DFT results

Chevrel-phase Mo3Se4 was studied in r2SCAN, where its incompressibility equals 31 GPa.

Within r2SCAN+U, Cu2 Fe1 Na3 O6 (space group C2/m) is found to have a modulus of rigidity (G) of 80 GPa and a Young's modulus of elasticity of 197 GPa.